Calculated properties

Pb2ZnSnTe4 in No. 166, on the lattice of Pb2CdSnTe4 by MACE-MPA-0 (machine-learned potential) -> lowest optical phonon at the zone centre (negative if imaginary) -49.08 cm⁻¹